First-principles data

Task: estimate the r²SCAN+D3(BJ)-ATM result for the (001) surface of Cs4RuO4 (I4/m) (11.8 Å film) (remark: not the ground state).
Answer: magnetization M 0.2 μ_B/atom

Q: What does LDA give for the (100) surface of Cs2TlCl5 (I4mm) (7.7 Å film)?
A: The VBM depth below vacuum is 7.1 eV.

Q: What does HSEsol give for the (010) facet of monoclinic hafnium molybdenum silicide (Hf2Mo3Si4) (P2_1/c) (6.7 Å film) (remark: doubtful: it includes the strain energy of another functional's geometry)?
A: The specific surface energy is 2.6 J m-2.

Task: estimate the r2SCAN result for an Al atom occupying a Ge lattice site (Al_Ge) in β-MoGe2 (I4/mmm) (1 in 18).
Answer: DOS near E_F (about ±0.4 eV) 0.246 states/eV per atom